Simulation summary

monoclinic In₂Ga₂AlN₅ (space group C2)
functional: PBEsol
mh* (harmonic average over directions): 0.307 mₑ
Voigt–Reuss–Hill shear modulus: 82.73 GPa
VRH Young's modulus: 213.1 GPa
Poisson's ratio (Voigt–Reuss–Hill average): 0.288
Vickers hardness HV from an empirical formula: 12.49 GPa